{"formula": "amorphous-phase InGaZnO4", "case": "In atom (neighbours O at 2.15, 2.18, 2.19, 2.28, 2.29 and 2.34 Å; nearest metal Ga at 3.28 Å; 4.48 Å from the defect) at an O vacancy holding two H (charge +1; as one H on metal and a hydroxyl; the missing O was bonded to 1 In and 2 Ga; nearest metals Ga at 2.0 Å, Ga at 2.2 Å, In at 2.3 Å, Zn at 2.9 Å and Zn at 3.0 Å)", "xc": "r2SCAN", "remark": "not checked against measurements; a learned potential made the glass; it may ionize in a larger cell; this method's Ga and In couplings were 30 to 70% too small in two measured radicals; the isotropic part lacks core polarization; this form is never the stable one in HSE06", "isotropic hyperfine parameter a for In-115 [MHz]": 167, "¹¹⁵In hyperfine interaction along the principal axis of weakest coupling [MHz]": 166, "intermediate-magnitude principal value of the ¹¹⁵In hyperfine tensor [MHz]": 166, "¹¹⁵In hyperfine coupling tensor principal component (largest in magnitude) [MHz]": 168}
{"formula": "a-InGaZnO (In:Ga:Zn = 4:1:1)", "case": "In atom (neighbours O at 2.06, 2.07, 2.12 and 2.22 Å; nearest metal Ga at 2.98 Å; 1.81 Å from the defect) with the most spin in its sphere at an O vacancy (charge +1; the missing O was bonded to 4 In; nearest metals In at 1.8 Å, In at 2.1 Å, In at 2.2 Å, In at 2.6 Å and In at 3.6 Å)", "xc": "HSE06 on r²SCAN geometries", "remark": "not checked against measurements; a learned potential made the glass; this method's Ga and In couplings were 30 to 70% too small in two measured radicals; the isotropic part lacks core polarization; this form is never the stable one in HSE06", "isotropic hyperfine parameter a for In-115 [MHz]": 2033, "¹¹⁵In hyperfine interaction along the principal axis of weakest coupling [MHz]": 1965, "intermediate-magnitude principal value of the ¹¹⁵In hyperfine tensor [MHz]": 1967, "¹¹⁵In hyperfine coupling tensor principal component (largest in magnitude) [MHz]": 2166}